Calculated properties

Crystal & Space group & System & Theory & Remark & Result \\
\hline
HfZrO$_4$ (HZO) & No. 65 & P$_{\mathrm{i}}$, with the pure elements as reservoirs & rev-vdW-DF2 with HSE06 band edges & a lower state may be missing; not checked against measurements & formation energy with the Fermi level at midgap 1.60 eV; equilibrium charge state for a mid-gap Fermi level 3 e \\
GeSi3 & P-4m2 & Co on Ge's site, an ordered alloy, with the pure elements as reservoirs & rev-vdW-DF2 with HSE06 band edges & not checked against measurements & formation energy with the Fermi level at midgap 1.39 eV; equilibrium charge state for a mid-gap Fermi level 0.00 e \\
InAl$_7$N$_8$ & No. 8 & Zn$_{\mathrm{Al}}$, an ordered alloy, on the 4b site with 4 N neighbours at a mean 1.90 Å, with the pure elements as reservoirs & rev-vdW-DF2 with HSE06 band edges & not checked against measurements & formation energy with the Fermi level at midgap 3.43 eV; equilibrium charge state for a mid-gap Fermi level -1 e \\
zinc-blende boron phosphide & No. 216 & Fe$_{\mathrm{i}}$, with the pure elements as reservoirs & r2SCAN with HSE06 band edges & a lower state may be missing; not checked against measurements & formation energy with the Fermi level at midgap 3.33 eV; equilibrium charge state for a mid-gap Fermi level 0.00 e \\
sapphire (aluminum oxide) & - & Mo$_{\mathrm{Al}}$, with the pure elements as reservoirs & DFT-HSE06 & a hybrid suits this metal reservoir poorly; not checked against measurements & formation energy with the Fermi level at midgap 5.14 eV; equilibrium charge state for a mid-gap Fermi level 0.00 e; defect formation energy ΔH$_D$,q (q = +3, E$_F$ = E$_V$) -1.94 eV; defect formation energy ΔH$_D$,q (q = +2, E$_F$ = E$_V$) -0.53 eV; defect formation energy ΔH$_D$,q (q = +1, E$_F$ = E$_V$) 1.71 eV; defect formation energy ΔH$_D$,q (q = 0, E$_F$ = E$_V$) 5.14 eV \\
zinc-blende InP & F-43m & interstitial Si, with the pure elements as reservoirs & rev-vdW-DF2 with HSE06 band edges & a lower state may be missing; not checked against measurements & formation energy with the Fermi level at midgap 2.63 eV; equilibrium charge state for a mid-gap Fermi level 2 e \\
2H-molybdenum diselenide & - & As$_{\mathrm{Mo}}$, with the pure elements as reservoirs & r2SCAN+rVV10 with HSE06 band edges & not checked against measurements & formation energy with the Fermi level at midgap 4.72 eV; equilibrium charge state for a mid-gap Fermi level -1 e \\
Ta$_3$N$_5$ (tantalum(V) nitride) & No. 63 & Mo$_{\mathrm{Ta}}$, on the 8f site with 6 N neighbours at a mean 2.09 Å, with the pure elements as reservoirs & rev-vdW-DF2 with HSE06 band edges & not checked against measurements & formation energy with the Fermi level at midgap 2.27 eV; equilibrium charge state for a mid-gap Fermi level 1 e \\
BN & F-43m & interstitial F, with the pure elements as reservoirs & rev-vdW-DF2 with HSE06 band edges & a lower state may be missing; not checked against measurements & formation energy with the Fermi level at midgap 8.69 eV; equilibrium charge state for a mid-gap Fermi level 0.00 e \\
YAl$_3$N$_4$ & No. 8 & Ru$_{\mathrm{Al}}$, an ordered alloy, on the 2a site with 4 N neighbours at a mean 1.95 Å, in the growth that favours it most, with chemical potentials relative to the elements of 0 eV for Ru and -2.23 eV for Al & r2SCAN with HSE06 band edges & the host itself is unstable; the chemical potentials are unsure; not checked against measurements & formation energy with the Fermi level at midgap 2.88 eV \\
Si$_2$CN$_4$ (silicon carbodiimide nitride) & No. 41 & In$_{\mathrm{Si}}$, with the pure elements as reservoirs & DFT-HSE06 & not checked against measurements & formation energy with the Fermi level at midgap 3.71 eV; equilibrium charge state for a mid-gap Fermi level -1 e; defect formation energy ΔH$_D$,q (q = 0, E$_F$ = E$_V$) 5.94 eV; defect formation energy ΔH$_D$,q (q = -1, E$_F$ = E$_V$) 6.61 eV; defect formation energy ΔH$_D$,q (q = -3, E$_F$ = E$_V$) 17.20 eV \\
rhombohedral LN & No. 161 & F$_{\mathrm{O}}$, with the pure elements as reservoirs & rev-vdW-DF2 with HSE06 band edges & not checked against measurements & formation energy with the Fermi level at midgap -1.60 eV; equilibrium charge state for a mid-gap Fermi level 1 e \\
bromellite (beryllia) & - & N$_{\mathrm{O}}$, with the pure elements as reservoirs & rev-vdW-DF2 with HSE06 band edges & not checked against measurements & formation energy with the Fermi level at midgap 4.33 eV; equilibrium charge state for a mid-gap Fermi level -1 e \\
β-gallium(III) oxide & - & K$_{\mathrm{i}}$, with the pure elements as reservoirs & r2SCAN with HSE06 band edges & a lower state may be missing; not checked against measurements & formation energy with the Fermi level at midgap 2.98 eV; equilibrium charge state for a mid-gap Fermi level 1 e \\
rutile TiO2 & P42/mnm & Ge on Ti's site, with the pure elements as reservoirs & DFT-HSE06 & a hybrid suits this metal reservoir poorly; not checked against measurements & formation energy with the Fermi level at midgap 4.71 eV; equilibrium charge state for a mid-gap Fermi level 0.00 e; defect formation energy ΔH$_D$,q (q = +2, E$_F$ = E$_V$) 3.96 eV; defect formation energy ΔH$_D$,q (q = 0, E$_F$ = E$_V$) 4.71 eV \\
CuAu-ordered GaAlAs$_2$ & No. 115 & B$_{\mathrm{Ga}}$, an ordered alloy, with the pure elements as reservoirs & r2SCAN with HSE06 band edges & not checked against measurements & formation energy with the Fermi level at midgap 1.80 eV; equilibrium charge state for a mid-gap Fermi level 0.00 e \\
GaN (gallium(III) nitride) & - & Gd$_{\mathrm{Ga}}$, with the pure elements as reservoirs & rev-vdW-DF2 with HSE06 band edges & not converged with the cell's size; the guest's 4f shell is frozen; not checked against measurements & formation energy with the Fermi level at midgap -0.37 eV; equilibrium charge state for a mid-gap Fermi level 0.00 e \\
3R-molybdenum disulphide & - & Re$_{\mathrm{Mo}}$, with the pure elements as reservoirs & DFT-HSE06 & a hybrid suits this metal reservoir poorly; not checked against measurements & formation energy with the Fermi level at midgap 1.61 eV; equilibrium charge state for a mid-gap Fermi level 1 e; defect formation energy ΔH$_D$,q (q = +1, E$_F$ = E$_V$) 0.94 eV; defect formation energy ΔH$_D$,q (q = 0, E$_F$ = E$_V$) 1.93 eV \\
trigonal tellurium & - & N$_{\mathrm{Te}}$, with the pure elements as reservoirs & rev-vdW-DF2 with HSE06 band edges & an unsure finite-size correction; not checked against measurements & formation energy with the Fermi level at midgap 2.71 eV; equilibrium charge state for a mid-gap Fermi level -1 e \\
wurtzite ZnO & P63mc & interstitial Au, with the pure elements as reservoirs & r2SCAN with HSE06 band edges & a lower state may be missing; not checked against measurements & formation energy with the Fermi level at midgap 3.26 eV; equilibrium charge state for a mid-gap Fermi level 1 e \\
Ge4Se3S & P-1 & Hf on Ge's site, an ordered alloy, on the 2i site with 1 S + 2 Se neighbours at a mean 2.53 Å, with the pure elements as reservoirs & rev-vdW-DF2 with HSE06 band edges & a lower state may be missing; not checked against measurements & formation energy with the Fermi level at midgap -0.84 eV; equilibrium charge state for a mid-gap Fermi level 2 e \\
ZnTe (zinc telluride) & - & Cl$_{\mathrm{i}}$, with the pure elements as reservoirs & rev-vdW-DF2 with HSE06 band edges & a lower state may be missing; not checked against measurements & formation energy with the Fermi level at midgap 0.65 eV; equilibrium charge state for a mid-gap Fermi level -1 e \\
ZnInGaO$_4$ (indium gallium zinc oxide) & No. 160 & Gd$_{\mathrm{Ga}}$, with the pure elements as reservoirs & rev-vdW-DF2 with HSE06 band edges & the guest's 4f shell is frozen; not checked against measurements & formation energy with the Fermi level at midgap -2.40 eV; equilibrium charge state for a mid-gap Fermi level 0.00 e \\
InAs (indium(III) arsenide) & - & Se$_{\mathrm{As}}$, with the pure elements as reservoirs & DFT-HSE06 & not checked against measurements & formation energy with the Fermi level at midgap -0.91 eV; equilibrium charge state for a mid-gap Fermi level 1 e; defect formation energy ΔH$_D$,q (q = +1, E$_F$ = E$_V$) -1.13 eV \\
cubic Y2O3 & Ia-3 & interstitial Au, with the pure elements as reservoirs & DFT-HSE06 & a lower state may be missing; not checked against measurements & formation energy with the Fermi level at midgap 4.57 eV; equilibrium charge state for a mid-gap Fermi level 1 e; defect formation energy ΔH$_D$,q (q = +4, E$_F$ = E$_V$) -0.76 eV; defect formation energy ΔH$_D$,q (q = +3, E$_F$ = E$_V$) -0.67 eV; defect formation energy ΔH$_D$,q (q = +1, E$_F$ = E$_V$) 1.75 eV \\
Y$_3$Al$_5$O$_{12}$ garnet & - & Ta$_{\mathrm{Al}}$, on the 16a site with 6 O neighbours at a mean 1.92 Å, with the pure elements as reservoirs & rev-vdW-DF2 with HSE06 band edges & not checked against measurements & formation energy with the Fermi level at midgap 0.56 eV; equilibrium charge state for a mid-gap Fermi level 2 e \\
C (carbon) & No. 227 & Cl$_{\mathrm{C}}$, with the pure elements as reservoirs & r2SCAN with HSE06 band edges & not checked against measurements & formation energy with the Fermi level at midgap 15.05 eV; equilibrium charge state for a mid-gap Fermi level 0.00 e \\
ZrO$_2$ (zirconium dioxide) & No. 29 & Ni$_{\mathrm{Zr}}$, with the pure elements as reservoirs & DFT-HSE06 & a hybrid suits this metal reservoir poorly; not checked against measurements & formation energy with the Fermi level at midgap 7.51 eV; equilibrium charge state for a mid-gap Fermi level -2 e; defect formation energy ΔH$_D$,q (q = +2, E$_F$ = E$_V$) 8.28 eV; defect formation energy ΔH$_D$,q (q = -1, E$_F$ = E$_V$) 11.74 eV; defect formation energy ΔH$_D$,q (q = -2, E$_F$ = E$_V$) 13.04 eV; defect formation energy ΔH$_D$,q (q = -3, E$_F$ = E$_V$) 18.14 eV \\
orthorhombic PZO & - & Ba$_{\mathrm{Pb}}$, on the 4h site with 8 O neighbours at a mean 2.73 Å, with the pure elements as reservoirs & rev-vdW-DF2 with HSE06 band edges & not checked against measurements & formation energy with the Fermi level at midgap -4.21 eV; equilibrium charge state for a mid-gap Fermi level 0.00 e \\
cuprite (copper(I) oxide) & - & Zn$_{\mathrm{Cu}}$, with the pure elements as reservoirs & rev-vdW-DF2 with HSE06 band edges & not checked against measurements & formation energy with the Fermi level at midgap 0.04 eV; equilibrium charge state for a mid-gap Fermi level 1 e \\
romarchite (stannous oxide) & - & Sc$_{\mathrm{Sn}}$, with the pure elements as reservoirs & DFT-HSE06 & an unsure finite-size correction; a hybrid suits this metal reservoir poorly; not checked against measurements & formation energy with the Fermi level at midgap -3.71 eV; equilibrium charge state for a mid-gap Fermi level 1 e; defect formation energy ΔH$_D$,q (q = +1, E$_F$ = E$_V$) -3.88 eV \\
wurtzite cadmium selenide & No. 186 & P$_{\mathrm{Cd}}$, with the pure elements as reservoirs & r2SCAN+rVV10 with HSE06 band edges & not checked against measurements & formation energy with the Fermi level at midgap 2.83 eV; equilibrium charge state for a mid-gap Fermi level 1 e \\